Computed values

Within PBEsol ΔSCF on r²SCAN+rVV10 geometries, a surface Co atom (bonded to 7 Si, and to Ga of the adsorbate; 0.6 Å below the adsorbate-free surface's top heavy atom) beside reacted GaEt3 (split into C4H10Ga (on Co and Si) and C2H5 (on Si)) on bare CoSi2(111), ending in a Si-Co-Si trilayer (coverage 0.91 per nm²) (remark: its lab check passed, but had no case like this; its calibration, in a metal, may not carry over; other products may be lower) is found to have a Co 2p3/2 binding energy (referenced to the Fermi level, calibrated to one measured line) of 778.38 eV.
Within RPBE ΔSCF on r²SCAN+rVV10 geometries, a surface Co atom (bonded to 9 Co, and to S of the adsorbate; 0.1 Å above the adsorbate-free surface's top heavy atom; one of 2 alike) beside the adsorbed product of the step EtSH → SEt* + H* (EtSH dissociates at a bond to H) on uncovered (0001) face of cobalt (surface coverage 1.19 nm⁻²) (remark: its lab check passed, but had no case like this; its calibration, in a metal, may not carry over; the product may have lower forms; about the mean of a spin-split line) is found to have a Co 2p3/2 binding energy (referenced to the Fermi level, calibrated to one measured line) of 778.14 eV.